Computed values

| Compound | Space group | System | Method | Remark | Magnetization M [Bohr magnetons per atom] |
|---|---|---|---|---|---|
| Au2FeVF7 | #74 | - | PBE+U | - | 0.55 |
| CrPtS4 | #10 | +3% (100) biaxial strain | rVV10 | - | 0.42 |
| VHfCN | P4/mmm | - | r²SCAN | doubtful | 0.40 |
| BaFe2P2Br2 | C2/m | - | GGA-PBEsol | - | 0.38 |